GaRe5 (space group Cmmm, No. 65)
functional: GGA-PBEsol
density of states within about 0.2 eV of the Fermi level: 0.955 states/eV per atom
shear modulus (Hill average): 78.51 GPa
Young's modulus (Hill average): 217.8 GPa
Poisson's ratio (Hill average): 0.387
longitudinal speed of sound in a polycrystal: 4.731 km/s
transverse speed of sound in a polycrystal: 2.029 km/s